Calculated properties

crystal; symmetry; system; theory; remark; E_f [eV/atom]; lab value
VTaN2; P3m1; -; r2SCAN+rVV10; doubtful: it includes the strain energy of another functional's geometry; -1.16; -
ReMoS2Se2; P-6m2; -; PBE+D3(BJ); -; -0.56; -
Ti4ZnGaC2; P-6m2; -; vdW-DF2; -; -0.66; -
Pb2SbTaO6; Amm2; -; LDA; doubtful: it includes the strain energy of another functional's geometry; -1.92; -
PbNb2S; Imm2; -; PBEsol; -; -0.30; -
Co2IrTa; P4/mmm; -; PET-OMat-S (machine-learned potential); -; -0.40; -
10H-ZnS; -; started as P63mc (form 1); PBE; -; -0.82; ZnS (zincblende, F-43m): formation enthalpy = -205 kJ/mol (298 K)
rutile TaO2; P42/mnm; -; PBE; -; -2.56; -
VTaO4; Cmc21; -; BLYP; doubtful: it includes the strain energy of another functional's geometry; -2.68; -
Sc2InAlO6; P-6m2; -; SCAN; -; -3.16; -
SbTaBi2I2; P-6m2; -; MACE-MPA-0 (machine-learned potential); doubtful: it includes the strain energy of another functional's geometry; 0.20; -
Ti2ZrVSi8; Amm2; -; PET-MAD-S 1.6 (machine-learned potential); -; -0.49; -
AlPt2Fe; P4/mmm; -; PBE; -; -0.56; -
Sn2CuAg5; Pmm2; -; PBEsol; -; -0.01; -
ZnSn2MgO4; I4mm; -; PBE+D3; -; -1.38; -
LaBiAl2O6; R32; -; SevenNet-l3i5 (machine-learned potential); -; -2.68; -